HSE06 run on wurtzite BP, boron monovacancy (remark: further charges may be stable) finished: trap level Et − Ev (0/−1) = 0.68 eV, trap depth Ec − Et (0/−1) = 1.03 eV, trap level Et − Ev (−1/−2) = 1.32 eV, trap depth Ec − Et (−1/−2) = 0.39 eV
DD-RSH-CAM run on Na2MgSi5O12 in #13, sodium monovacancy, site 2e at 0 0.05 0.25 (remark: further charges may be stable) finished: trap level Et − Ev (+1/0) = 2.10 eV, trap depth Ec − Et (+1/0) = 7.34 eV
DD-RSH-CAM run on AgSnO(AsO4) in #15, oxygen monovacancy, site 8f at 0.1 0.21 0.62 (remark: further charges may be stable) finished: trap level Et − Ev (+2/0) = 1.73 eV, trap depth Ec − Et (+2/0) = 2.24 eV
PBE0 run on rhombohedral LaAlO3 in R-3c, N on O's site next to a vacancy of O finished: trap level Et − Ev (+3/+2) = 1.61 eV, trap level Et − Ev (+2/+1) = 2.14 eV, trap level Et − Ev (+1/0) = 4.13 eV, trap level Et − Ev (0/−1) = 4.49 eV
r2SCAN with HSE06 band edges run on Ba4Hf3O10 in #139, oxygen interstitial finished: trap level Et − Ev (+2/0) = 0.05 eV, trap depth Ec − Et (+2/0) = 5.14 eV
r2SCAN+rVV10 with HSE06 band edges run on Ag2In2TeSe3 in C2, Gd on Ag's site (remark: further charges may be stable; 4f levels left out) finished: trap level Et − Ev (+2/+1) = 0.88 eV, trap depth Ec − Et (+2/+1) = 0.05 eV, trap level Et − Ev (+1/0) = 0.92 eV, trap depth Ec − Et (+1/0) = 0.01 eV
HSE06 run on monoclinic HfO2, niobium atom occupying a hafnium lattice site paired with an oxygen interstitial finished: trap level Et − Ev (+3/+2) = 0.72 eV, trap depth Ec − Et (+3/+2) = 5.01 eV, trap level Et − Ev (−1/−2) = 4.25 eV, trap depth Ec − Et (−1/−2) = 1.47 eV
HSE06 run on skutterudite CoP3, sulfur atom occupying a phosphorus lattice site finished: trap level Et − Ev (0/−1) = 0.00 eV, trap depth Ec − Et (0/−1) = 0.19 eV
r2SCAN with HSE06 band edges run on cubic Hf3N4, niobium atom occupying a hafnium lattice site finished: trap level Et − Ev (+1/0) = 1.91 eV, trap depth Ec − Et (+1/0) = 0.04 eV
HSE06 run on 2H-MoS2, germanium atom occupying a molybdenum lattice site (remark: further charges may be stable) finished: trap level Et − Ev (0/−1) = 0.26 eV, trap depth Ec − Et (0/−1) = 1.07 eV, trap level Et − Ev (−1/−2) = 0.85 eV, trap depth Ec − Et (−1/−2) = 0.48 eV
HSE06 run on HgGa4Sb4Te in #160, hydrogen at an interstitial site finished: trap level Et − Ev (+1/−1) = 0.36 eV, trap depth Ec − Et (+1/−1) = 0.21 eV
HSE06 run on zinc-blende GeSi in F-43m, Ir on Ge's site finished: trap level Et − Ev (+1/0) = 0.49 eV, trap depth Ec − Et (+1/0) = 0.61 eV, trap level Et − Ev (0/−1) = 0.70 eV, trap depth Ec − Et (0/−1) = 0.40 eV
HSE06 run on ZB GaAs, antimony atom occupying a gallium lattice site finished: trap level Et − Ev (+2/+1) = 0.76 eV, trap depth Ec − Et (+2/+1) = 0.59 eV, trap level Et − Ev (+1/0) = 1.10 eV, trap depth Ec − Et (+1/0) = 0.26 eV
HSE06 run on KNb3O8 in #63, potassium monovacancy finished: trap level Et − Ev (0/−1) = 0.84 eV, trap depth Ec − Et (0/−1) = 3.28 eV
DD-RSH-CAM run on Ca2VO4Cl in #57, silicon atom occupying a vanadium lattice site (remark: further charges may be stable) finished: trap level Et − Ev (+1/0) = 0.92 eV, trap depth Ec − Et (+1/0) = 5.88 eV
r2SCAN with HSE06 band edges run on Rb2NaAl6F21 in #5, vanadium atom occupying an aluminum lattice site, site 4c at 0.19 0.22 0.31 (remark: By its imaginary polar vibration the perfect crystal would distort at 0 K, and these numbers are for the undistorted form) finished: trap level Et − Ev (+2/+1) = 1.44 eV, trap depth Ec − Et (+2/+1) = 8.12 eV, trap level Et − Ev (+1/0) = 3.85 eV, trap depth Ec − Et (+1/0) = 5.72 eV, trap level Et − Ev (0/−1) = 6.91 eV, trap depth Ec − Et (0/−1) = 2.66 eV
HSE06 run on 1T-PtS2 in P-3m1, interstitial H (remark: further charges may be stable) finished: trap level Et − Ev (+1/−1) = 0.90 eV, trap depth Ec − Et (+1/−1) = 0.32 eV
r2SCAN with HSE06 band edges run on Ta2O5 in Cm, W on Ta's site, site 2a at 0.48 0 0.45 finished: trap level Et − Ev (+1/0) = 3.74 eV, trap depth Ec − Et (+1/0) = 0.90 eV, trap level Et − Ev (0/−1) = 4.22 eV, trap depth Ec − Et (0/−1) = 0.42 eV
HSE06 run on CoP2 in P21/c, N on P's site, site 4e at 0.16 0.13 0.82 finished: trap level Et − Ev (+1/0) = 0.24 eV, trap depth Ec − Et (+1/0) = 0.53 eV
r2SCAN with HSE06 band edges run on Mg3Nb2O8 in Cmce, interstitial Nb finished: trap level Et − Ev (−2/−3) = 5.85 eV, trap depth Ec − Et (−2/−3) = 0.26 eV
HSE06 run on monoclinic ZrO2, germanium atom occupying a zirconium lattice site paired with a silicon atom occupying a zirconium lattice site (remark: some electrons of Ge_Zr–Si_Zr(-4) may be the host's own; a level of Ge_Zr–Si_Zr may be missing) finished: trap level Et − Ev (−2/−4) = 5.28 eV, trap depth Ec − Et (−2/−4) = 0.01 eV
r2SCAN with HSE06 band edges run on ZrRhSb in #216, nitrogen atom occupying an antimony lattice site finished: trap level Et − Ev (−3/−4) = 1.26 eV, trap depth Ec − Et (−3/−4) = 0.28 eV
r2SCAN with HSE06 band edges run on Bi2S6O21 in #2, oxygen monovacancy, site 2i at 0.23 0.7 0.03 (remark: further charges may be stable) finished: trap level Et − Ev (+2/0) = 1.40 eV, trap depth Ec − Et (+2/0) = 4.55 eV
r2SCAN+rVV10 with HSE06 band edges run on Cr2Ta2O11 in #166, oxygen monovacancy, site 18h at 0.16 0.84 0.6 (remark: further charges may be stable) finished: trap level Et − Ev (+2/+1) = 1.90 eV, trap depth Ec − Et (+2/+1) = 1.27 eV
HSE06 run on MgB4 in #62, boron monovacancy, site 8d at 0.13 0.06 0.44 (remark: further charges may be stable) finished: trap level Et − Ev (−1/−2) = 0.31 eV, trap depth Ec − Et (−1/−2) = 0.36 eV, trap level Et − Ev (−2/−3) = 0.63 eV, trap depth Ec − Et (−2/−3) = 0.04 eV
HSE06 run on AgCdAlTe3 in #8, aluminum monovacancy (remark: further charges may be stable) finished: trap level Et − Ev (+1/−1) = 0.16 eV, trap depth Ec − Et (+1/−1) = 1.16 eV, trap level Et − Ev (−1/−2) = 0.68 eV, trap depth Ec − Et (−1/−2) = 0.65 eV
HSE06 run on gamma-TeO2, tellurium monovacancy finished: trap level Et − Ev (+1/0) = 0.71 eV, trap depth Ec − Et (+1/0) = 3.54 eV, trap level Et − Ev (0/−4) = 1.88 eV, trap depth Ec − Et (0/−4) = 2.36 eV
HSE06 run on Ta2Pt3Se8 in #55, arsenic atom occupying a selenium lattice site, site 4g at 0.03 0.84 0 finished: trap level Et − Ev (0/−1) = 0.47 eV, trap depth Ec − Et (0/−1) = 0.70 eV
HSE06 run on tetragonal BaO2 in I4/mmm, N on O's site finished: trap level Et − Ev (+1/0) = 1.08 eV
r2SCAN with HSE06 band edges run on thortveitite-type Zn2P2O7, carbon atom occupying an oxygen lattice site, site 2c at 0 0 0.5 finished: trap level Et − Ev (+2/+1) = 1.24 eV
HSE06 run on AgMg2InSe4 in #121, magnesium monovacancy (remark: further charges may be stable) finished: trap level Et − Ev (+2/0) = 0.53 eV, trap depth Ec − Et (+2/0) = 1.68 eV